Calculated properties

With r2SCAN, we obtain for HfZrPd₃Ag (space group No. 44) an average distance between Zr and its 10 nearest neighbours of 2.854 Å.